Simulation summary

Q: What does LAK on r2SCAN geometries give for 4H-SiC:Ga (P63mc, [Ga] = 1.3×10²¹ cm⁻³, 2.78% of C sites) (periodic array of neutral dopants, site beside 4 Si (hexagonal), at the undoped r2SCAN lattice, site symmetry 3m, no spin-orbit coupling) (remark: not checked against measurements; another form is close in energy, and other methods may prefer it; the valence band edge is ill-defined)?
A: The calculated mean energy of the majority-spin Ga p level in the gap (above the valence band edge) is 0.74 eV, the calculated bottom of the majority-spin Ga p level in the gap (above the valence band edge) is 0.14 eV, the calculated top of the majority-spin Ga p level in the gap (above the valence band edge) is 1.28 eV, the occupancy f of the majority-spin gap level with Ga p character is 100 % and the share on Ga of the majority-spin Ga p level in the gap is 31 %.

Q: What does LAK on r2SCAN geometries give for 3C-SiC:Ga (F-43m, [Ga] = 3.0×10²¹ cm⁻³, 6.25% of C sites) (periodic array of neutral dopants, at the undoped r2SCAN lattice, no spin-orbit coupling) (remark: not checked against measurements; its carriers are neither clearly free nor bound; the valence band edge is ill-defined)?
A: The calculated mean energy of the majority-spin Ga p level in the gap (above the valence band edge) is 0.87 eV, the calculated bottom of the majority-spin Ga p level in the gap (above the valence band edge) is 0.47 eV, the calculated top of the majority-spin Ga p level in the gap (above the valence band edge) is 1.28 eV, the occupancy f of the majority-spin gap level with Ga p character is 93 % and the share on Ga of the majority-spin Ga p level in the gap is 31 %.

Task: estimate the r2SCAN result for 4H-SiC:Ga (P63mc, [Ga] = 1.0×10²¹ cm⁻³, 2.08% of C sites) (periodic array of neutral dopants, site beside 4 Si (hexagonal), at the undoped r2SCAN lattice, site symmetry 3m, no spin-orbit coupling) (remark: not checked against measurements; another form is close in energy, and other methods may prefer it; the valence band edge is ill-defined).
Answer: calculated mean energy of the majority-spin Ga p level in the gap (above the valence band edge) 0.66 eV, calculated bottom of the majority-spin Ga p level in the gap (above the valence band edge) 0.57 eV, calculated top of the majority-spin Ga p level in the gap (above the valence band edge) 0.77 eV, occupancy f of the majority-spin gap level with Ga p character 100 % and share on Ga of the majority-spin Ga p level in the gap 29 %